First-principles data

r2SCAN gives Cd<sub>2</sub>GeO<sub>4</sub> (I4/mmm) (same cell size and shape as Pb<sub>2</sub>GeO<sub>4</sub>) a mean density of states in a window of roughly ±0.2 eV centred on E<sub>F</sub> of 0.052 states/eV per atom.
r2SCAN gives VIr (Pm-3m) a mean density of states in a window of roughly ±0.2 eV centred on E<sub>F</sub> of 0.993 states/eV per atom, a mean magnitude of the group velocity on the Fermi surface of 3.751 10⁵ m/s, a spin polarization near E<sub>F</sub> of 83.90 % and a maximum spin magnetic moment on a single atom of 1.490 Bohr magnetons.
SOGGA gives HfNbCSn (P-3m1) a mean density of states in a window of roughly ±0.2 eV centred on E<sub>F</sub> of 0.353 states/eV per atom.
optB88-vdW gives RbGeO (I4/mmm) (3 GPa) a mean density of states in a window of roughly ±0.2 eV centred on E<sub>F</sub> of 0.219 states/eV per atom.